First-principles data

SevenNet-0 (machine-learned potential) gives cubic perovskite lead zirconate (Pmmm prior to relaxation) an energy difference ΔE with respect to the Pm-3m phase of 0.00 meV per atom.
r2SCAN+rVV10 predicts that trigonal sulfur (No. 154) has an energy difference ΔE with respect to the Pm-3m phase of -572.9 meV per atom.
DFT (PBEsol) gives rhombohedral yttrium orthoaluminate (No. 167) an energy difference ΔE with respect to the Pm-3m phase of -102.4 meV per atom.
r2SCAN+D3(BJ) gives bcc tin (No. 229) (remark: doubtful: it includes the strain energy of another functional's geometry) an energy difference ΔE with respect to the Pm-3m phase of 74.92 meV per atom.
PBE+D3 gives CsPbCl3 (I4/mcm) an energy difference ΔE with respect to the Pm-3m phase of -1.88 meV per atom.
SCAN gives tetragonal potassium niobate an energy difference ΔE with respect to the Pm-3m phase of -5.49 meV per atom.
DFT (PBEsol) gives tetragonal lead hafnate (No. 99) an energy difference ΔE with respect to the Pm-3m phase of -27.03 meV per atom.
DFT (PBE) predicts that tetragonal lead titanate (No. 99) (remark: doubtful: it relaxed to a cell whose proportions differ from the given one's by over 8%) has an energy difference ΔE with respect to the Pm-3m phase of -43.03 meV per atom.
WC gives cubic RbAgF3 (No. 221) (relaxed from Cmmm) (remark: doubtful: it includes the strain energy of another functional's geometry) an energy difference ΔE with respect to the Pm-3m phase of 0.29 meV per atom.
DFT (PBEsol) predicts that orthorhombic strontium zirconate (No. 63) has an energy difference ΔE with respect to the Pm-3m phase of -46.17 meV per atom.
DFT-LDA gives cubic barium zirconate (No. 221) (P4mm symmetry prior to optimization) (remark: doubtful: it includes the strain energy of another functional's geometry) an energy difference ΔE with respect to the Pm-3m phase of 0.03 meV per atom.
PBE+D3(BJ) predicts that tetragonal strontium stannate (No. 127) (remark: doubtful: it includes the strain energy of another functional's geometry) has an energy difference ΔE with respect to the Pm-3m phase of -35.92 meV per atom.
r2SCAN+D3(BJ) predicts that cubic Na3SI (No. 221) (R32 phase prior to relaxation) has an energy difference ΔE with respect to the Pm-3m phase of -0.77 meV per atom.
SCAN gives cubic rubidium fluoride (No. 216) an energy difference ΔE with respect to the Pm-3m phase of 73.39 meV per atom.
r2SCAN meta-GGA predicts that LaAlO3 (Imma) has an energy difference ΔE with respect to the Pm-3m phase of -2.78 meV per atom.
DFT-LDA predicts that perovskite barium stannate (P4mm symmetry prior to optimization) (remark: doubtful: it includes the strain energy of another functional's geometry) has an energy difference ΔE with respect to the Pm-3m phase of 0.22 meV per atom.
PET-OMat-S (machine-learned potential) predicts that cubic aluminum fluoride (No. 221) (R32 phase prior to relaxation) has an energy difference ΔE with respect to the Pm-3m phase of 0.00 meV per atom.
r2SCAN+SOC gives rhombohedral antimony (No. 166) (P21/m symmetry prior to optimization) (remark: doubtful: it includes the strain energy of another functional's geometry) an energy difference ΔE with respect to the Pm-3m phase of 7.93 meV per atom.
r2SCAN meta-GGA predicts that tetragonal tungsten trioxide (No. 129) (remark: doubtful: it includes the strain energy of another functional's geometry) has an energy difference ΔE with respect to the Pm-3m phase of -35.69 meV per atom.